Simulation summary

GGA-PBEsol gives GaAl$_{3}$P$_{3}$Sb (Pmm2, #25) a lowest optical-branch frequency at the BZ center (negative for an imaginary mode) of 63.14 cm^-1.